Calculated properties

formula; symmetry; theory; remark; energy of mixing from MnPtSn and MnIrSn in the F-43m structure [meV/atom]
Sn₂PtIrMn₂; P4̄m2; hybrid DFT (HSE06); doubtful; -2.515